LuCl3 (lutetium(III) chloride) (Pmmn, orthorhombic) was studied in optPBE-vdW, where its average volume per atom equals 27.5 Å^3/atom.
Cd4SnO5 (R3m) (at 8 GPa) was studied in DFT-PBEsol, where its average volume per atom equals 15.0 Å^3/atom.